## reaction Mo(CH2CCH2)Cp(CO)2* → MoCp(CO)2* + CH2CCH2* on Mo(321)
harmonic transition-state theory on RPBE//rev-vdW-DF2 results
remark: the barrier may be too low, as DFT didn't follow the whole path
base-10 logarithm of the forward reaction rate constant in s⁻¹ at 200 °C: 3.6
base-10 logarithm of the forward reaction rate constant in s⁻¹ at 300 °C: 5.4
base-10 logarithm of the forward reaction rate constant in s⁻¹ at 400 °C: 6.7
300 °C reverse rate constant per site at unit coverages, log10(k/s⁻¹): -3.2